Calculations on Mn₂GeTe₃ [Pmn2₁] with r²SCAN+rVV10 yield a net magnetic moment of 0.00 μB/atom.
Calculations on Tl₃As₂Cl₉ [P-3m1] with r²SCAN+rVV10 yield a volume of 26.7 Å³/atom.
With HSE06, we obtain for spinel CdAl₂O₄ [Fd-3m] a computed least direct gap of 4.48 eV.
Calculations on Ba₃Au₂H₈ [I4/mmm] with r2SCAN yield a net magnetic moment of 0.00 μB/atom.
Calculations on Y₂BrCl₅ [Cm] with r²SCAN+rVV10 yield a net magnetic moment of 0.00 μB/atom.
With r2SCAN, we obtain for CuScP₂Se₆ [P-31c] a net magnetic moment of 0.00 μB/atom.
With r²SCAN+rVV10, we obtain for TlSbSe₂ [P-1] a bulk modulus of 24 GPa.
With r2SCAN, we obtain for LiAlF₄ [P2₁/c] a computed band gap of 8.80 eV.
Calculations on Tb₂TaB₆ [P6/mmm] with PBE (remark: 4f moments left out) yield a net magnetic moment of 0.00 μB/atom.
With r2SCAN, we obtain for RbLiAu₄ [Cmmm] a density of 11.37 g/cm³ and a states at Fermi level of 0.243 per eV per atom.
Calculations on Pt₂HfGa [P6₃/mmc] with r2SCAN yield a bulk modulus of 201 GPa.
With PBE, we obtain for LaRh3SnS2 [R-3m] a volume of 20.2 Å³/atom.